Calculated properties

compound & symmetry & case & experiment & theory & result \\
\hline
NaSb5S8 & No. 2 & - & - & r2SCAN+rVV10 & E_form -0.45 eV/atom \\
zinc blende BeSe & - & - & density = 4.32 g/cm³ (zincblende, calculated (X-ray) density), cohesive energy = 725 kJ/mol (heats of formation) & r2SCAN meta-GGA & density 4.23 g cm⁻³; E_hull (compound itself excluded from the hull) -939 meV per atom; E_coh 4.10 eV/atom \\
Zr3Ru2Pd & Cmmm & wavelength: 633, thickness: 10 & - & PBE, for the best-conducting or the mean polarisation & energy of the first plasmon for the polarisation of highest conductivity or averaged over polarisations 11.47 eV \\
PbTeF6 & Fdd2 & - & - & HSE06 hybrid DFT & calculated direct gap Eg^dir 6.42 eV; calculated Eg (with SOC) 6.00 eV \\
LiMnSe2 & No. 141 & - & - & r2SCAN, from the Fermi surface & average plasma frequency ωp 3.40 eV \\
Mg2(CO3)I2 & No. 150 & - & - & r2SCAN meta-GGA & volume per atom 21.2 Å³ per atom \\
TcBe2 & No. 227 & - & - & DFT (PBEsol) & logarithmic average phonon frequency ω_log 28.1 meV; London penetration depth λL in the clean limit 40 nm; clean-limit coherence length 407 nm; superconducting gap anisotropy on the Fermi surface 29 %; product λ⟨ω²⟩ of EPC constant and mean square phonon frequency 566 meV² \\
TlI & P63/mmc & - & TlI (Cmcm): band gap = 2.8 eV & HSE06 hybrid DFT & calculated direct gap Eg^dir 2.39 eV \\
Hg2CdCl4 & C2/m & - & - & a fit to the RPA's screening (on r2SCAN's bands) & screening wave vector 1.26 Å⁻¹ \\
LaNiC2 & No. 38 & - & - & r2SCAN+rVV10 & density 6.68 g cm⁻³; E_hull (compound itself excluded from the hull) -42 meV per atom; E_coh 6.50 eV/atom; D(EF) 0.51 per eV per atom \\
CaPt2Au3 & No. 191 & - & - & r2SCAN meta-GGA & magnetic moment per atom 0.00 μ_B/atom \\
Li4CaSn4Te7 & No. 156 & - & - & r2SCAN+rVV10 with independent particles and HSE06's gap & electronic contribution to the relative permittivity at the independent-particle level 18.33; spread of the absorption onset energy E_onset between polarisations 0.43 eV; maximum theoretical power conversion efficiency (PCE) of a solar absorber layer 30 nm thick 12.6 %; absorption coefficient at 589 nm 56.44 per μm \\